First-principles data

Crystal  Case  Functional  Remark  Result
amorphous SiO2 with 4.1 OH per nm²  B atom (in BF2; bonded to 2 F, and to O of the surface) of reacted BF3 (split into BF2 (on O) and F (on Si)), coverage 0.69 per nm²  PBEsol ΔSCF on r²SCAN+rVV10 geometries  its lab check passed, but had no case like this; one small patch, and a learned potential made the glass; the surface is metastable, as it has a lower form; other products may be lower  B 1s XPS peak position on a binding-energy scale zeroed at the adsorbate-free surface's vacuum level and calibrated with one measured line 200.46 eV
clean amorphous InGaZnO4 surface  B atom (in a molecule with no bond to the surface; bonded to 4 H and B; one of 2 alike) of intact adsorbed B2H6, surface coverage 0.86 nm⁻²  PBEsol ΔSCF on r²SCAN+rVV10 geometries  its lab check passed, but had no case like this; one small patch, and a learned potential made the glass; at best metastable, as a reacted form is lower  B 1s XPS peak position on a binding-energy scale zeroed at the adsorbate-free surface's vacuum level and calibrated with one measured line 196.43 eV
Mo(110) with half a monolayer of O adsorbed at three-fold hollows in a (2×1) pattern  B atom (in BH2; bonded to 2 H, and to O of the surface) of reacted B2H6 (split into B2H5 (on Mo and O) and H (on Mo)), surface coverage 0.89 nm⁻²  r²SCAN ΔSCF on r²SCAN+rVV10 geometries  its lab check passed, but had no case like this; other products may be lower  B 1s BE (vs. EF, one-point calibration to experiment) 189.80 eV
H-terminated Si(100)-(2×1) (one H per dimer atom)  B atom (in BCl2; bonded to 2 Cl, and to Si of the surface) of the adsorbed product of the step Si-H* + BCl3 → Si-BCl2* + HCl, surface coverage 0.85 nm⁻²  PBEsol ΔSCF on r²SCAN+rVV10 geometries  its lab check passed, but had no case like this; the product may have lower forms; less sure, as electrons probably drifted into a level that the hole pulls down  B 1s XPS peak position on a binding-energy scale zeroed at the adsorbate-free surface's vacuum level and calibrated with one measured line 195.96 eV
Ir(111) with a quarter monolayer of O adsorbed at fcc hollows in a (2×2) pattern  B atom (in B2H4; bonded to 4 H and B) of reacted B2H6 (split into B2H4 (on Ir and O) and 2 × H (on Ir)), surface coverage 0.98 nm⁻²  PBEsol ΔSCF on r²SCAN+rVV10 geometries  its lab check passed, but had no case like this; other products may be lower  B 1s BE (vs. EF, one-point calibration to experiment) 188.25 eV
pristine C54 TiSi2(001)  B atom (bonded to 4 H and B) of intact adsorbed B2H6, surface coverage 0.64 nm⁻²  r²SCAN ΔSCF on r²SCAN+rVV10 geometries  its lab check passed, but had no case like this; the thin slab distorts; the surface is metastable, as it has a lower form; at best metastable, as a reacted form is lower; a charge-transfer final state, so the main line may lie higher  B 1s BE (vs. EF, one-point calibration to experiment) 189.53 eV